{"compound": "reaction of AlH(CH3)2 with PH3 to form Al(CH3)2(PH2) and H2 in the gas phase", "method": "ωB97X-D3(BJ)", "Al-H distance (reacting bond in the first reactant) [Å]": 1.59, "Al-H Mayer bond order (reacting bond in the first reactant)": 0.94, "Hirshfeld charge on the Al in the first reactant [e]": 0.55, "H-P distance (reacting bond in the second reactant) [Å]": 1.42, "H-P Mayer bond order (reacting bond in the second reactant)": 0.98}